DFT results

crystal  system  functional  remark  dissociation energy at 0 K [eV]
the gas-phase dissociation RuCl(CO)⁺ → Ru(CO) + Cl⁺  -  ωB97M-V//ωB97X-D3(BJ)  not checked against measurements  8.11
the gas-phase dissociation CoCl2Br⁻ → CoCl2 + Br⁻  -  ωB97M-V//ωB97X-D3(BJ)  not checked against measurements  2.38
dissociation of gaseous MoOClI⁺ into MoOI and Cl⁺  -  ωB97M-V//ωB97X-D3(BJ)  not checked against measurements  8.35
the gas-phase dissociation Mo(CO)3(PMe3)⁺ → Mo(CO)3 + PMe3⁺  -  ωB97M-V//ωB97X-D3(BJ)  not checked against measurements  2.71
reaction ZnCl$_2$(NH$_3$)⁺(g) → ZnCl$_2$(g) + NH$_3$⁺(g)  -  ωB97M-V//ωB97X-D3(BJ)  not checked against measurements  1.05
gas-phase dissociation MoCp(NH2)⁺ → Mo(NH2)⁺ + Cp  -  ωB97M-V//ωB97X-D3(BJ)  not checked against measurements  4.61
gas-phase dissociation Ni(EtCp)2⁻ (rearranged) → Ni(EtCp)⁻ + EtCp  -  ωB97M-V//ωB97X-D3(BJ)  not checked against measurements; a ground state's spin is unsure  3.49
the gas-phase dissociation B(SiH3)Cl2⁻ → B(SiH3)Cl + Cl⁻  -  ωB97M-V//ωB97X-D3(BJ)  not checked against measurements  2.30
the gas-phase dissociation GeMe3(OAc)⁺ → GeMe3 + OAc⁺ (rearranged)  -  ωB97M-V//ωB97X-D3(BJ)  not checked against measurements  3.32
the gas-phase dissociation CoO(OH)2⁻ → CoO(OH)⁻ + OH  -  ωB97M-V//ωB97X-D3(BJ)  not checked against measurements; unsure, as CCSD(T) disagrees  2.92
gas-phase dissociation GeMeCl⁻ → GeMe⁻ + Cl  -  ωB97M-V//ωB97X-D3(BJ)  not checked against measurements  4.43
gas-phase formation of SH⁺ from La(SH)⁺ by elimination of atomic La  -  ωB97M-V//ωB97X-D3(BJ)  not checked against measurements; an atom's spin-orbit lowering may be too small  8.57
the gas-phase dissociation TiCl(OH)3⁻ → Ti(OH)3 + Cl⁻  -  ωB97M-V//ωB97X-D3(BJ)  not checked against measurements  1.76
H loss from AsHBr2⁺ to give AsBr2⁺ in the gas phase  -  ωB97M-V//ωB97X-D3(BJ)  not checked against measurements  1.48
gas-phase dissociation ZnMe2(thf)⁺ → ZnMe(thf)⁺ + CH3  thf: tetrahydrofuran  ωB97M-V//ωB97X-D3(BJ)  not checked against measurements  0.40
the gas-phase dissociation Y(SH)⁺ → Y⁺ + SH  -  ωB97M-V//ωB97X-D3(BJ)  not checked against measurements; a ground state's spin is unsure; spin-contaminated  3.63
gas-phase reaction ZnCl$_2$(CO)⁻ → ZnCl(CO)⁻ + Cl  -  ωB97M-V//ωB97X-D3(BJ)  not checked against measurements  3.63
the gas-phase dissociation CF3CHFCF3⁻ (much stretched) → i-C3F7 + H⁻  parent molecule: 1,1,1,2,3,3,3-heptafluoropropane  ωB97M-V//ωB97X-D3(BJ)  not checked against measurements  3.71
the gas-phase dissociation Ir(acac)(CO)2⁺ → Ir(acac)(CO) + CO⁺  acac: acetylacetonato  ωB97M-V//ωB97X-D3(BJ)  not checked against measurements  9.13
gas-phase dissociation InH2(SMe)⁻ → InH(SMe) + H⁻  -  ωB97M-V//ωB97X-D3(BJ)  not checked against measurements  2.98
reaction CF$_3$NF$_2$⁺(g) → CF$_3$(g) + NF$_2$⁺(g)  parent molecule: pentafluoromethylamine  ωB97M-V//ωB97X-D3(BJ)  not checked against measurements  3.02
gas-phase dissociation B(vinyl)3⁺ → B(vinyl)2⁺ + C2H3  -  ωB97M-V//ωB97X-D3(BJ)  not checked against measurements  1.82
the gas-phase dissociation SeF4⁻ → SeF3⁻ + F  -  ωB97M-V//ωB97X-D3(BJ)  not checked against measurements  2.94
gas-phase dissociation GeMe2Cl⁻ → GeMe2 + Cl⁻  -  ωB97M-V//ωB97X-D3(BJ)  not checked against measurements; a structure keeps a stray imaginary mode  1.57
gas-phase dissociation Hf(OEt)4⁻ → Hf(OEt)3 + OEt⁻  -  ωB97M-V//ωB97X-D3(BJ)  not checked against measurements; the ion is at best metastable  2.79
the gas-phase dissociation Fe(CO)4(PH3)⁺ → Fe(CO)3(PH3)⁺ + CO  -  ωB97M-V//ωB97X-D3(BJ)  not checked against measurements; far from the other functionals; the double hybrid and the other functionals disagree; a ground state's spin is unsure  1.01
reaction TaH$_2$Cl$_3$⁺(g, rearranged) → TaH$_2$Cl$_2$⁺(g) + Cl(g)  -  ωB97M-V//ωB97X-D3(BJ)  not checked against measurements  3.40
the gas-phase dissociation [(TaF5)2]⁻ → TaF5⁻ + TaF5  -  ωB97M-V//ωB97X-D3(BJ)  not checked against measurements  2.06
gas-phase reaction TaCl$_3$Br⁻ → TaCl$_3$⁻ + Br  -  ωB97M-V//ωB97X-D3(BJ)  not checked against measurements; a ground state's spin is unsure  4.26
dissociation of gaseous LuBr$_2$⁺ into LuBr and Br⁺  -  ωB97M-V//ωB97X-D3(BJ)  not checked against measurements  8.46
bond cleavage in isolated InCl$_3$(CO)⁻ giving InCl$_3$⁻ + CO  -  ωB97M-V//ωB97X-D3(BJ)  not checked against measurements; the ion is at best metastable  -0.11
the gas-phase dissociation Zr(NMe2)(OH)⁺ → Zr(NMe2)⁺ (rearranged) + OH  -  ωB97M-V//ωB97X-D3(BJ)  not checked against measurements  5.52